First-principles data

cubic Li<sub>3</sub>VTe<sub>4</sub> in P-43m was studied in PET-OMAD-S+D3(BJ) (machine-learned potential), where its elastic constant C11 equals 24.19 GPa, its elastic constant C12 equals 0.34 GPa and its elastic constant C44 equals 0.06 GPa.
Within PBEsol, tetragonal Pt<sub>5</sub>SiAs in P4/mmm (remark: doubtful: the cell is unstable against strain in DFT) is found to have an elastic constant C11 of 202.9 GPa, an elastic constant C12 of 280.4 GPa, an elastic constant C13 of 184.1 GPa, an elastic constant C33 of 263.9 GPa and an elastic constant C44 of 18.67 GPa.
cubic Hg<sub>3</sub>PtSn<sub>8</sub> in Pm-3m was studied in HSE06, where its elastic constant C11 equals 64.36 GPa, its elastic constant C12 equals 45.95 GPa and its elastic constant C44 equals -0.07 GPa.
cubic VRuAgZn in F-43m was studied in PBEsol (remark: doubtful: the cell is unstable against strain in DFT), where its elastic constant C11 equals 160.9 GPa, its elastic constant C12 equals 195.8 GPa and its elastic constant C44 equals 46.58 GPa.
As2O2Se in I4/mmm was studied in MACE-MPA-0 (machine-learned potential), where its elastic constant C11 equals 148.6 GPa, its elastic constant C12 equals 127.0 GPa, its elastic constant C13 equals 39.93 GPa, its elastic constant C33 equals 116.4 GPa and its elastic constant C44 equals -2.43 GPa.
rhombohedral AuZn<sub>2</sub>Ga in R3m was studied in PET-OMAD-S (machine-learned potential), where its elastic constant C11 equals 107.4 GPa, its elastic constant C12 equals 100.5 GPa, its elastic constant C13 equals 58.77 GPa, its elastic constant C33 equals 107.7 GPa and its elastic constant C44 equals 5.94 GPa.
Within PET-OMAD-S (machine-learned potential), cubic TiAu<sub>2</sub>Ga in Fm-3m is found to have an elastic constant C11 of 135.7 GPa, an elastic constant C12 of 142.7 GPa and an elastic constant C44 of 45.28 GPa.
Within PBEsol, rhombohedral Mg<sub>2</sub>NBr in R3m (remark: doubtful: the cell is unstable against strain in DFT) is found to have an elastic constant C11 of 189.9 GPa, an elastic constant C12 of 47.67 GPa, an elastic constant C13 of 14.06 GPa, an elastic constant C33 of 150.7 GPa and an elastic constant C44 of -44.67 GPa.
Within SevenNet-l3i5 (machine-learned potential), Ta8Si3C in P-3m1 is found to have an elastic constant C11 of 202.5 GPa, an elastic constant C12 of 130.5 GPa, an elastic constant C13 of 190.3 GPa, an elastic constant C33 of 237.8 GPa, an elastic constant C44 of 70.14 GPa and a highest zone-centre vibration of the computed cell of 476.2 cm⁻¹.
tetragonal KAg<sub>2</sub>CuO<sub>2</sub> in I4/mmm was studied in PBEsol (remark: doubtful: the cell is unstable against strain in DFT), where its elastic constant C11 equals -8.71 GPa, its elastic constant C12 equals 183.2 GPa, its elastic constant C13 equals 42.83 GPa, its elastic constant C33 equals 116.0 GPa and its elastic constant C44 equals -19.21 GPa.
tetragonal PdZnF<sub>4</sub> in I-4 was studied in PBEsol, where its elastic constant C11 equals 46.50 GPa, its elastic constant C12 equals 0.51 GPa, its elastic constant C13 equals 16.14 GPa, its elastic constant C33 equals 10.76 GPa and its elastic constant C44 equals 6.50 GPa.
cubic PdPtGe in F-43m was studied in PET-OMat-S (machine-learned potential), where its elastic constant C11 equals 153.6 GPa, its elastic constant C12 equals 154.9 GPa and its elastic constant C44 equals 38.14 GPa.
Within PBEsol, tetragonal HfZrSn<sub>2</sub>S<sub>8</sub> in I-4m2 (remark: doubtful: the cell is unstable against strain in DFT) is found to have an elastic constant C11 of 138.4 GPa, an elastic constant C12 of 34.20 GPa, an elastic constant C13 of 53.80 GPa, an elastic constant C33 of 220.8 GPa and an elastic constant C44 of 25.50 GPa.
Within AM05, RbLi2As in Fm-3m (remark: doubtful: the cell is unstable against strain in DFT) is found to have an elastic constant C11 of 67.15 GPa, an elastic constant C12 of 6.72 GPa and an elastic constant C44 of -11.05 GPa.
Within PET-OMat-S (machine-learned potential), HfTaSi2 in P4/mmm (remark: doubtful: the cell is unstable against strain in DFT) is found to have an elastic constant C11 of 107.2 GPa, an elastic constant C12 of 218.4 GPa, an elastic constant C13 of 124.2 GPa, an elastic constant C33 of 210.1 GPa and an elastic constant C44 of 39.56 GPa.
Na2BaPtO4 in I-4m2 was studied in MACE-MPA-0 (machine-learned potential), where its elastic constant C11 equals 28.60 GPa, its elastic constant C12 equals 152.2 GPa, its elastic constant C13 equals 29.06 GPa, its elastic constant C33 equals 92.88 GPa and its elastic constant C44 equals 15.13 GPa.